We ran DFT-PBEsol on Pb2Al16Ga9P18As9 (Imm2) (mid pair) and found that its unit-cell parameter a is 11.83 Å, its b is 11.83 Å, its cell parameter along the c axis is 16.78 Å and its closest separation of the Pb atom pair is 5.500 Å.

When FeVTi2 (P4/mmm) is calculated with DFT-PBEsol, the atomic volume is 13.5 A^3/atom.

When the (001) surface of FeCo4Ni4 (I4/mmm) (6.9 Å film) is calculated with DFT (LDA), the net spin moment is 1.35 μB/atom.

When CsFeGaF6 (P312) is calculated with PET-OMat-S (machine-learned potential), the Voigt–Reuss–Hill shear modulus is 12.76 GPa, the Young's modulus (Voigt–Reuss–Hill average) is 33.80 GPa, the stiffness matrix element C11 is 63.13 GPa, the stiffness matrix element C12 is 36.27 GPa, the stiffness matrix element C13 is 17.01 GPa and the stiffness matrix element C33 is 38.74 GPa.

When GaZn2Y3 (P4/mmm) is calculated with r2SCAN+D3(BJ), the density of states within about 0.4 eV of the Fermi energy is 0.680 states/eV per atom.

When a (100)-oriented Ni3GeSe4 surface (I-42m) (13.4 Å thin film) is calculated with SG4, the calculated energy band gap is 0.00 eV.

When Na substituting for Sr in BaSr2Pd (Cmcm) (1 in 12) is calculated with DFT-r2SCAN, the density of states within about 0.4 eV of the Fermi energy is 0.667 states/eV per atom.

We ran DFT-r2SCAN on a neutral vacant oxygen site (Va_O) (site 1 of 6) in WZn2CuO6 (P1) (30-atom supercell, referenced to the pure elements) and found that its ΔE_f is 3.89 eV.